Calculated properties

With rev-vdW-DF2, we obtain for a two-dimensional structure of TaS2 (tantalum disulfide) (two monolayers in the same orientation, sulfur above sulfur) a WF of 5.30 eV.